CaRuPb₂O₆ in R3̄, ordering with R3̄ symmetry, 57% of pairs unlike / r2SCAN meta-GGA / magnetization M 0.20 μB per atom
Cu2SO4 in P2/c / MACE-MPA-0+D3(BJ) (machine-learned potential) / formation energy per atom -0.91 eV/atom [measured: Cu2SO4 (Fddd): formation enthalpy -748 kJ/mol (298.15 K)]
Fe₅Co₂Pt in R3m, using the Fe₅Co₂Ni cell parameters / r2SCAN meta-GGA / near-Fermi-level density of states (DOS, window half-width ≈ 0.2 eV) 0.564 states/eV per atom / spin polarization around the Fermi energy -55.66 % / maximum local spin moment 2.999 μB
Mg₅RhZn in P4/mmm / DFT (PBEsol) / near-Fermi-level density of states (DOS, window half-width ≈ 0.2 eV) 0.427 states/eV per atom / G_VRH 26.68 GPa / isotropic Young's modulus in the Voigt–Reuss–Hill (VRH) scheme 68.91 GPa / elastic stiffness coefficient c11 103.9 GPa / elastic stiffness coefficient c12 19.89 GPa / elastic stiffness coefficient c13 45.49 GPa